| Compound | Space group | Method | Result |
|---|---|---|---|
| U4Al7Si5 | I4/mmm | r²SCAN | U 6d electron count per atom (filled states) 3.4; mean energy of the filled uranium 6d states measured from the Fermi level -3.46 eV; U 5f electron count per atom (filled states) 3.0; mean energy of the filled uranium 5f states measured from the Fermi level -0.95 eV; Al 3p electron count per atom (filled states) 1.8; mean energy of the filled aluminum 3p states measured from the Fermi level -3.35 eV |
| tetragonal BaSr2BiN | P4/mmm, no. 123 | r2SCAN+rVV10 | N 2p electron count per atom (filled states) 4.9; mean energy of the filled nitrogen 2p states measured from the Fermi level -1.47 eV |
| Cu3SbS4 | Pmn21 | r²SCAN | EFG Vzz (Sb) 1.07 ×10²¹ V/m²; antimony electric field gradient (EFG) asymmetry parameter 0.56; Sb quadrupolar coupling constant CQ (absolute value) 14.1 MHz; highest ν_NQR(Sb) 4.02 MHz |
| C12H17NO4 | C2/c | r2SCAN+rVV10 | hydrostatic pressure coefficient of the energy gap -38.2 meV/GPa; calculated bandgap volume deformation potential αV 0.57 eV; calculated volume deformation potential of the minimum direct band gap 0.48 eV; hydrostatic bulk modulus 14.9 GPa |
| monoclinic Ba6RhAs2Cl3 | C2/m, no. 12 | r2SCAN+rVV10 | EFG Vzz (Rh) 0.53 ×10²¹ V/m²; rhodium electric field gradient (EFG) asymmetry parameter 0.58; EFG Vzz (As) 4.05 ×10²¹ V/m²; arsenic electric field gradient (EFG) asymmetry parameter 0.01; As quadrupolar coupling constant CQ (absolute value) 30.5 MHz; highest ν_NQR(As) 15.2 MHz |
| Ni3Au2Sn2 | R-3m | r²SCAN | L* 75; a* (CIELAB colour) 1; CIELAB b* (+ yellow, − blue) 3; C* (CIELAB color) 4 |
| Na2BaCeSe4 | P2/m | r2SCAN+rVV10 | mean Bader atomic volume of sodium 10.3 Å^3; mean Bader atomic volume of barium 26.8 Å^3; mean Bader atomic volume of cerium 20.1 Å^3; mean Bader atomic volume of selenium 40.7 Å^3 |
| monoclinic Mo2Pd3Pt4 | C2/m, no. 12 | r²SCAN | intraband plasma frequency 3.45 eV; rms Fermi velocity ⟨v_F²⟩^(1/2) 3.44 ×10⁵ m/s; product of electrical resistivity ρ and carrier mean free path λ 16.0 ×10⁻¹⁶ Ω m²; ωp,min 2.75 eV; ωp,max 3.85 eV; ρλ product along the best axis 13.5 ×10⁻¹⁶ Ω m² |
| Co3MnO8 | P63mc | r2SCAN+U | Co 3d electron count per atom (filled states) 6.9; barycentre of the filled part of the Co 3d band referenced to the valence band edge Ev -3.36 eV; Mn 3d electron count per atom (filled states) 4.8; barycentre of the filled part of the Mn 3d band referenced to the valence band edge Ev -4.13 eV; O 2p electron count per atom (filled states) 4.8; barycentre of the filled part of the O 2p band referenced to the valence band edge Ev -3.13 eV |
| orthorhombic BaSrMnS3 | Pnma, no. 62 | r2SCAN+rVV10 | nearest-neighbour Mn–S distance 2.37 Å; nearest-neighbour Sr–S distance 3.06 Å; nearest-neighbour Ba–S distance 3.10 Å |
| Er-124 (Ba2ErCu4O8) | - | r²SCAN | rigidity modulus 51.0 GPa; Young modulus 134 GPa; Poisson's ratio σ 0.31; ρ 6.85 g/cm^3; hydrostatic bulk modulus 111 GPa; universal elastic anisotropy index 2.0 |
| orthorhombic Ti5TaFe6 | Cmmm, no. 65 | r²SCAN | average partial charge on titanium by Bader partitioning 1.29 e; average partial charge on tantalum by Bader partitioning 0.75 e; average partial charge on iron by Bader partitioning -1.20 e |
| Ca2Ru12P7 | P-6 | r²SCAN | Ru 4d electron count per atom (filled states) 7.4; mean energy of the filled ruthenium 4d states measured from the Fermi level -2.72 eV; P 3p electron count per atom (filled states) 3.4; mean energy of the filled phosphorus 3p states measured from the Fermi level -5.14 eV |
| monoclinic Bi(NO3)3 | P2_1/c, no. 14 | r2SCAN+SOC | valence-band spin splitting 0.00 meV; coefficient α of the SOC-induced valence-band spin splitting 0.00 eV Å; spin splitting ΔCB 0.00 meV; conduction-band spin-splitting coefficient α 0.00 eV Å |
| orthorhombic Pd6In5Ga | Cmmm, no. 65 | r²SCAN | width of the hyperbolic region 0.00 eV; average interband contribution to Im(ε) in the 800–2500 nm range 22 |
| rhombohedral Y2MgSnO6 | R3, no. 146 | r²SCAN | enthalpy of formation -3.06 eV per atom |